amorphous HfO2 on amorphous InGaZn4O7, added N atom (bonded to 1 Ga at 1.83 Å and 3 Zn at 1.99 to 2.05 Å; 1.9 Å into the amorphous InGaZn4O7 from the interface) at an O vacancy with 2 N in place of 2 O beside it (charge +6; 1.3 Å into the amorphous InGaZn4O7 from the interface) in a stack by HSE06 (remark: one small model of the interface; includes a wider rearrangement of the stack; an unsure alignment; atoms move off their sites; the defect has rebonded away from its first site) → intrinsic-atomic-orbital (IAO) charge of N (ground state) -1.45 e
Si3N4 on the polar faces of Al0.25Ga0.75N, N atom (bonded to 4 Si at 1.82 to 1.99 Å; 4.8 Å from the defect's centre; 3.6 Å into the amorphous Si3N4 from the interface at the metal face (0001) of Al0.25Ga0.75N) at an N vacancy (charge +3; 1.2 Å into the amorphous Si3N4 from the interface at the metal face (0001) of Al0.25Ga0.75N) in a stack by HSE06 (remark: one small model of the interface) → intrinsic-atomic-orbital (IAO) charge of N (ground state) -1.00 e